Simulation summary

1. amorphous SiO$_{2}$ surface at a coverage of 4.1 OH per nm², O atom (in Cl4HOSi2; bonded to H and Si; donating an H bond to O) of the adsorbed product of the step O-Si(SiCl3)Cl2* + H2O → O-Si(SiCl3)Cl(OH)* + HCl (earlier: Si2Cl6 binds at O-H and loses Cl as HCl; SiCl3 = trichlorosilyl), adsorption density 0.69 nm⁻²: r2SCAN on r2SCAN+rVV10 geometries (remark: one small patch, and a learned potential made the glass; the surface is metastable, as it has a lower form; the product may have lower forms) Q$_{Bader}$ of O (ground state) -1.50 e, QTAIM charge of O in the presence of the core hole, including the hole's charge -0.88 e, Bader electrons gained by the adsorbate upon core-hole creation (overestimates the charge transfer) 0.12
2. InGaZnO$_{4}$ (space group P2/m, No. 10), Hf-on-In substitution (Hf$_{\mathrm{In}}$), Ga and Zn ordered in rows, charge +1, on the In site with 6 O at 2.17 to 2.23 Å, atom: O with 1 Ga at 1.88 Å, 2 Zn at 2.00 Å and 1 Hf at 2.33 Å, 2.3 Å from the defect: DFT-r2SCAN QTAIM atomic charge of O in the ground state -1.32 e, O Bader charge variation ΔQ with respect to the perfect lattice -0.02 e
3. alpha-Al$_{2}$O$_{3}$, F-Ga pair (F$_{\mathrm{O}}$–Ga$_{\mathrm{Al}}$), charge state +1: DFT-r2SCAN Bader charge of one O atom 2.9 Å from the defect center -1.56 e, average net Bader charge of 2 oxygen atoms at a distance of 3.2 Å from the defect centre -1.68 e, average net Bader charge of 2 oxygen atoms at a distance of 3.6 Å from the defect centre -1.68 e, Bader charge of one O atom 3.7 Å from the defect center -1.68 e
4. HfZrO$_{4}$ (space group Pc, No. 7), F-N pair (F$_{\mathrm{O}}$–N$_{\mathrm{O}}$), polar orthorhombic phase, alternating Hf and Zr (001) layers, charge state +2, one O site coordinated by 2 Hf (2.04–2.13 Å) and 1 Zr (2.17 Å), the other by 2 Zr (2.04–2.16 Å) and 1 Hf (2.13 Å): DFT-r2SCAN Bader charge of one O atom 4.0 Å from the defect center -1.30 e, Bader charge of one O atom 4.2 Å from the defect center -1.35 e, Bader charge of one O atom 5.7 Å from the defect center -1.32 e
5. hydroxylated monoclinic HfO2(-111), with 2.3 terminal OH and 2.3 bridging OH per nm², surface O atom (bonded to H and Hf, and to Si of the adsorbate; donating an H bond to Cl; 0.1 Å above the adsorbate-free surface's top heavy atom) beside reacted SiCl4 (split into Cl3Si (on Hf and O) and Cl (on Hf)), coverage 0.76 per nm²: r2SCAN on r2SCAN+rVV10 geometries (remark: other products may be lower) Q$_{Bader}$ of O (ground state) -1.52 e, QTAIM charge of O in the presence of the core hole, including the hole's charge -0.94 e
6. amorphous Ta$_{2}$O$_{5}$ surface at a coverage of 4.7 OH per nm², surface O atom (bonded to H and Ta, and to Ti of the adsorbate; 1.0 Å below the adsorbate-free surface's top heavy atom) beside the adsorbed product of the step O-H* + Ti(NMe2)4 → O-Ti(NMe2)3* + HNMe2, adsorption density 0.79 nm⁻²: r2SCAN on r2SCAN+rVV10 geometries (remark: one small patch, and a learned potential made the glass; the surface is metastable, as it has a lower form; the product may have lower forms) Q$_{Bader}$ of O (ground state) -1.32 e, QTAIM charge of O in the presence of the core hole, including the hole's charge -0.98 e
7. wurtzite ZnO (space group P6$_{3}$mc, No. 186), O self-interstitial (O$_{\mathrm{i}}$), charge state 0: DFT-r2SCAN Bader charge of one O atom 4.1 Å from the defect center -1.27 e
8. monoclinic ZrO2 (space group P21/c), Sb on Zr's site, charge -1, atom: O with 2 Zr at 2.08 to 2.11 Å and 1 Sb at 2.09 Å, 2.1 Å from the defect: DFT-r2SCAN QTAIM atomic charge of O in the ground state -1.32 e, O Bader charge variation ΔQ with respect to the perfect lattice -0.02 e
9. fluorinated MgO(111), with 13.1 bridging F per nm², surface O atom (bonded to 6 Mg; 2.2 Å below the surface's top heavy atom; one of 12 alike): r2SCAN on r2SCAN+rVV10 geometries Q$_{Bader}$ of O (ground state) -1.66 e, QTAIM charge of O in the presence of the core hole, including the hole's charge -0.93 e
10. Si$_{2}$N$_{2}$O (space group Cmc2$_{1}$, No. 36), B-vacancy pair (B$_{\mathrm{Si}}$–Va$_{\mathrm{N}}$), charge 0, atom: O with 1 B at 1.38 Å and 1 Si at 1.65 Å, 1.4 Å from the defect: DFT-r2SCAN QTAIM atomic charge of O in the ground state -1.63 e, O Bader charge variation ΔQ with respect to the perfect lattice 0.01 e
11. Mo(110), with half a layer of O in threefold hollows (2×1), O atom (bonded to C, and to 2 Mo of the surface) of intact adsorbed RuCpEt(CO)2, coverage 0.89 per nm²: r2SCAN on r2SCAN+rVV10 geometries Q$_{Bader}$ of O (ground state) -1.17 e, QTAIM charge of O in the presence of the core hole, including the hole's charge -0.77 e, Bader electrons gained by the adsorbate upon core-hole creation (overestimates the charge transfer) 0.79
12. Ir(111) surface with a 1/4 ML (2×2) oxygen overlayer in fcc hollow sites, O atom (bonded to Mo) of intact adsorbed MoO2Cl2, adsorption density 0.98 nm⁻²: r2SCAN on r2SCAN+rVV10 geometries (remark: a bond of the surface opens) Q$_{Bader}$ of O (ground state) -0.76 e, QTAIM charge of O in the presence of the core hole, including the hole's charge -0.57 e, Bader electrons gained by the adsorbate upon core-hole creation (overestimates the charge transfer) 0.88
13. clean Cu(111), O atom (bonded to Ru) of intact adsorbed RuO4, adsorption density 1.14 nm⁻²: r2SCAN on r2SCAN+rVV10 geometries Q$_{Bader}$ of O (ground state) -0.65 e
14. monoclinic Ga$_{2}$O$_{3}$, Al-vacancy pair (Al$_{\mathrm{Ga}}$–Va$_{\mathrm{Ga}}$), charge -3, on the Ga site with 4 O at 1.84 to 1.87 Å, atom: O with 3 Ga at 1.89 to 1.94 Å, 2.0 Å from the defect: DFT-r2SCAN QTAIM atomic charge of O in the ground state -1.27 e, O Bader charge variation ΔQ with respect to the perfect lattice 0.04 e
15. (2×1)-reconstructed Si(100) surface with each dimer atom capped by one H, O atom (in C5H9O2; bonded to H and C; donating an H bond to O) of reacted acetylacetone (enol) (turned into C5H9O2 (with H from the slab, on Si)), adsorption density 0.85 nm⁻²: r2SCAN on r2SCAN+rVV10 geometries (remark: other products may be lower) Q$_{Bader}$ of O (ground state) -1.25 e, QTAIM charge of O in the presence of the core hole, including the hole's charge -0.74 e, Bader electrons gained by the adsorbate upon core-hole creation (overestimates the charge transfer) 0.12